Task: estimate the HSE06 (partly with r²SCAN force constants) + T-matrix and Boltzmann transport result for Mg(i) in zinc-blende AlAs in F-43m (q = +2, defect density 1×10²⁰ cm⁻³, without phonon-carrier scattering) (remark: the same calculation in r2SCAN missed its lab check on dopants that give free carriers; the defect's scattering is probably a little low).
Answer: thermal conductivity (lattice part, 200 K) 76.3 W/(m K), thermal conductivity (lattice part, 400 K) 40.6 W/(m K) and thermal conductivity (lattice part, 600 K) 28.0 W/(m K)

Q: What does PBEsol (partly with r²SCAN force constants) + T-matrix and Boltzmann transport give for Ni(C) in 4H-SiC (4H structure, k site of the C sublattice, charge state 0, n_def = 1e20 cm⁻³, isotropic average) (remark: the same calculation in r2SCAN missed its lab check; from a small supercell, whose images affect the defect strongly)?
A: The thermal conductivity (lattice part, 200 K) is 162 W/(m K), the thermal conductivity (lattice part, 400 K) is 89.2 W/(m K) and the thermal conductivity (lattice part, 600 K) is 65.6 W/(m K).